DFT results

crystal, symmetry, case, theory, remark, ΔE_f [eV]
InAlO3, P6_3/mmc, "neutral In_{i} defect, 30-atom cell, from the pure elements", DFT-LDA, doubtful: it includes the strain energy of another functional's geometry, 6.0
PdCrO2, C2/m, "neutral B_{i} defect, 32-atom cell, from the pure elements", r2SCAN meta-GGA, doubtful: it includes the strain energy of another functional's geometry, 2.7
InGaPSb, R3m, "neutral P-on-Sb antisite, 28-atom cell, from the pure elements", PET-OMat-S (machine-learned potential), -, -0.6
InAlN2, I-42d, "neutral V_{N} defect, 32-atom cell, from the pure elements", DFT (PBE), -, 3.0
W2MoN3, P-6m2, "neutral B_{i} defect, 24-atom cell, from the pure elements", DFT-LDA, -, 2.3
TaNbP2, Imm2, "neutral V_{Ta} defect, 36-atom cell, from the pure elements", DFT (PBEsol), doubtful: it includes the strain energy of another functional's geometry, 4.7
RbZn4As3, P4/mmm, "neutral As vacancy (8-fold site), 32-atom cell, from the pure elements", r²SCAN+rVV10, doubtful: it includes the strain energy of another functional's geometry, 1.9
Al3GaO6, Cm, "neutral V_{Al} defect (site 2 of 3), 30-atom cell, from the pure elements", r2SCAN meta-GGA, -, 12.7
AuCu3-type YIn3, Pm-3m, "neutral V_{Y} defect, 32-atom cell, In-rich", WC, doubtful: it includes the strain energy of another functional's geometry, 0.7
Sn4SSe7, -, "neutral V_{Sn} defect (site 4 of 4) in a sheet, 36-atom cell, from the pure elements", MACE-MPA-0 (machine-learned potential), -, 3.3
MoGeSi, I4mm, "neutral C interstitial, 27-atom cell, from the pure elements", DFT-LDA, doubtful: it includes the strain energy of another functional's geometry, 3.5
Zn3InAlO6, R3m, "neutral V_{O} defect (site 4 of 6), 33-atom cell, from the pure elements", DFT (PBE), doubtful: it includes the strain energy of another functional's geometry, 6.1
HfZrO4, Pc, "neutral Cu_{i} defect, 24-atom cell, from the pure elements", revPBE, doubtful: it includes the strain energy of another functional's geometry, 5.2
Si2N2O, Cmc2_1, "neutral V_{Si} defect, 30-atom cell, from the pure elements", revPBE+D3(BJ), doubtful: it includes the strain energy of another functional's geometry, 12.1
MgZnO2, P3m1, "neutral O vacancy (next to 1 Mg and 3 Zn), 36-atom cell, from the pure elements", r²SCAN+D3(BJ), -, 4.7
Al4PAs3, Pmm2, "neutral As_{P} defect, 32-atom cell, from the pure elements", r2SCAN meta-GGA, -, 0.2
Rb4GaVF12, P-3m1, "neutral vanadium self-interstitial, 36-atom cell, from the pure elements", DFT (PBEsol), -, -2.1
Nb2W2S5Se3, P3m1, "neutral Nb_{W} defect (next to 3 S and 3 Se), 48-atom cell, from the pure elements", PET-MAD-S 1.6 (machine-learned potential), doubtful: it includes the strain energy of another functional's geometry, -1.1
In4P3Sb, P-43m, "neutral H_{i} defect, 32-atom cell, from the pure elements", DFT (PBEsol), -, 1.2
NbP, P-6m2, "neutral V_{P} defect, 36-atom cell, Nb-rich", DFT (PBEsol), -, 2.0
Zr3SiO8, Cmmm, "neutral V_{Zr} defect (site 1 of 2), 24-atom cell, from the pure elements", DFT (PBEsol), -, 15.0
Pt5TlSi, P4/mmm, "neutral V_{Tl} defect, under +2.25% of biaxial strain in the (001) plane (on the ordered crystal's own axes), 28-atom cell, from the pure elements", DFT (PBEsol), -, 2.5
HfTaSe3Te, Pm, "neutral V_{Se} defect (site 3 of 6), 24-atom cell, from the pure elements", MACE-MPA-0 (machine-learned potential), doubtful: it includes the strain energy of another functional's geometry, 2.6
NbMoC2, P-3m1, "neutral V_{Nb} defect, 36-atom cell, from the pure elements", PET-OMat-S (machine-learned potential), -, 4.4